Calculated properties

crystal & symmetry & case & method & remark & result \\
\hline
LiFeP & P4/nmm & (100) surface, 5.5 Å slab & GGA-PBE & doubtful & E_vac − E_F 4.30 eV \\
BeGeAs2 & R3m & (11-20) surface, 7.6 Å film & r²SCAN & - & electron affinity χ 4.78 eV \\